formula & case & theory & remark & result \\
\hline
N2H4 adsorbate on Ir(211) precovered with ethylcyclopentadienyl at an areal density of 1.6 nm⁻² & periodic surface cell of 1.82 square nanometres & optB88-vdW//rev-vdW-DF2 & the same calculation in rev-vdW-DF2 missed its lab check on clean surfaces & adsorption energy ΔE_ads (exothermic negative) -1.59 eV \\
HfCp(NMe2)3 adsorbed on GaN(0001), with OH on three in four of the top Ga atoms and H2O on the rest & coverage 0.95 per nm², intact & ωB97M-V//r2SCAN+rVV10 & not checked against measurements; the slab has an unscreened polarization field; the surface is metastable, as it has a lower form & adsorbate binding energy Eb (more negative = stronger binding) -0.86 eV \\
RuCl4 on Al-terminated RuAl(100) with 2.8 preadsorbed CH3CH(CH2)CH3 per nm² & periodic surface cell of 1.07 square nanometres & rev-vdW-DF2 & this method missed its lab check on clean surfaces; the layer rearranges into a higher form than its reference, and a lower one may exist & adsorption energy ΔE_ads (exothermic negative) -5.65 eV; adsorption energy difference from the bare surface (positive if weaker) 1.18 eV \\
O3 adsorbed on Rh(211) precovered with 2.8 CH2CHCH2 per nm² & 1.07 nm² cell & optB88-vdW//rev-vdW-DF2 & the same calculation in rev-vdW-DF2 missed its lab check on clean surfaces; an adsorbed state may be short-lived; it may split as it lands & adsorption energy ΔE_ads (exothermic negative) -2.88 eV; adsorption energy difference from the bare surface (positive if weaker) 0.25 eV \\
atomic I adsorbed on Si-terminated CoSi2(111) precovered with 3.4 (EtCp) per nm² & periodic surface cell of 1.49 square nanometres & rev-vdW-DF2 & this method missed its lab check on clean surfaces; the layer has a lower arrangement that the search missed & adsorption energy ΔE_ads (exothermic negative) -2.33 eV \\
WCl5 on 1 ML CH3-capped Si(111) (one CH3 atop each top Si) & molecular adsorption, coverage 0.87 nm⁻² & HSE06-D3//r2SCAN+rVV10 & not checked against measurements; the program warned about an electronic state; the gap nearly closes, so it's sensitive to the cell and method & adsorbate binding energy Eb (more negative = stronger binding) -0.55 eV \\
XeF2 on fluorinated anatase TiO2(101) (5.2 terminal and 5.2 bridging F per nm²) & molecular adsorption, coverage 0.86 nm⁻² & rev-vdW-DF2//r2SCAN+rVV10 & not checked against measurements & adsorbate binding energy Eb (more negative = stronger binding) -0.24 eV \\
N2H4 adsorbed on the Mo(321) surface precovered with 10.8 × 10^14 F atoms/cm² & periodic surface cell of 1.11 square nanometres & RPBE//rev-vdW-DF2 & the same calculation in rev-vdW-DF2 missed its lab check on clean surfaces; the layer rearranges into a higher form than its reference, and a lower one may exist & adsorption energy ΔE_ads (exothermic negative) -0.35 eV; adsorption energy difference from the bare surface (positive if weaker) 0.79 eV \\
HCl adsorbed on the Ru(0001) surface precovered with 9.8 × 10^14 O atoms/cm² & periodic surface cell of 1.02 square nanometres & optB88-vdW//rev-vdW-DF2 & the same calculation in rev-vdW-DF2 missed its lab check on clean surfaces & adsorption energy ΔE_ads (exothermic negative) -0.65 eV \\
O2 on the bare rhenium (0001) surface & molecular adsorption, coverage 0.95 nm⁻² & RPBE & the same calculation in r2SCAN+rVV10 missed its lab check; at best metastable, as a reacted form is lower in r2SCAN+rVV10 & adsorbate binding energy Eb (more negative = stronger binding) -0.81 eV \\
GeH4-adsorbed hydroxylated m-HfO2 (001) surface, 7.6 bridging OH groups/nm² & molecular adsorption, coverage 0.95 nm⁻² & r2SCAN+rVV10 & not checked against measurements & adsorbate binding energy Eb (more negative = stronger binding) -0.34 eV \\
XeF2 adsorbed on fluorinated bixbyite Y2O3(111), with 3.1 bridging F per nm² & coverage 0.52 per nm², intact & rev-vdW-DF2//r2SCAN+rVV10 & not checked against measurements; at best metastable, as a reacted form is lower in r2SCAN+rVV10 & adsorbate binding energy Eb (more negative = stronger binding) -0.62 eV \\
Si3H8 adsorbed on the Cl-precovered (8.0 nm⁻²), Si-terminated (112) surface of tetragonal WSi2 & periodic surface cell of 1.24 square nanometres & optB88-vdW//rev-vdW-DF2 & the same calculation in rev-vdW-DF2 missed its lab check on clean surfaces; the surface itself rearranges; the layer rearranges into a lower form than its reference; the layer has a lower arrangement that the search missed; may include a further rebuilding of the surface & adsorption energy ΔE_ads (exothermic negative) -0.65 eV; adsorption energy difference from the bare surface (positive if weaker) -0.01 eV \\
pyridine adsorbed on fluorinated wurtzite ZnO(0001), with 5.6 bridging F per nm² & molecular adsorption, coverage 0.92 nm⁻² & ωB97M-V//r2SCAN+rVV10 & not checked against measurements; the slab has an unscreened polarization field; a bond of the surface opens & adsorbate binding energy Eb (more negative = stronger binding) -1.49 eV \\
InMe3 adsorbed on α-cristobalite SiO2(101) with 4.9 Cl per nm² & molecular adsorption, coverage 0.61 nm⁻² & rev-vdW-DF2//r2SCAN+rVV10 & not checked against measurements & adsorbate binding energy Eb (more negative = stronger binding) -0.37 eV \\
TiCl4 on Al-terminated Al3Ti(110) with 5.7 preadsorbed C2H5 per nm² & periodic surface cell of 1.4 square nanometres & rev-vdW-DF2 & this method missed its lab check on clean surfaces & adsorption energy ΔE_ads (exothermic negative) -0.37 eV \\
SiCl4 adsorbed on Co/Si-terminated CoSi(100) precovered with 3.4 CH2CHCH2 per nm² & 1.17 nm² cell & r2SCAN+rVV10//rev-vdW-DF2 & the same calculation in rev-vdW-DF2 missed its lab check on clean surfaces; the slab's lower magnetic state isn't used & adsorption energy ΔE_ads (exothermic negative) -0.43 eV \\
Ni(CO)4 on Ni-terminated δ-Ni2Si(100) (b < a < c setting) with 13.4 Si nm⁻² preadsorbed & periodic surface cell of 1.05 square nanometres & r2SCAN+rVV10//rev-vdW-DF2 & the same calculation in rev-vdW-DF2 missed its lab check on clean surfaces; the surface itself rearranges & adsorption energy ΔE_ads (exothermic negative) -1.44 eV \\